Simulation summary

Formula & Space group & Method & Result \\
\hline
Sc$_{3}$TiO$_{6}$ & P$\bar{1}$ & HSE06 & calculated least direct gap 2.38 eV \\
Zn$_{4}$TeSe$_{2}$S & I$\bar{4}$2m & HSE06 & calculated least direct gap 2.41 eV; calculated band gap with spin-orbit coupling 2.27 eV; calculated least direct gap with spin-orbit coupling 2.27 eV \\
SrEu2(PO4)2 & R-3m & HSE06 & calculated least direct gap 3.76 eV \\
LiSrGdTe$_{3}$ & Cmcm & r2SCAN+rVV10 & calculated least direct gap 1.50 eV; calculated band gap with spin-orbit coupling 1.08 eV \\